DFT (r2SCAN) gives BiSb3O2S4 (Cm) (remark: doubtful: the cell and its end members may not have kept one structure) a mixing enthalpy with respect to Cmc21 Bi₂OS₂ and Cmc21 Sb₂OS₂ of 2.656 meV/atom.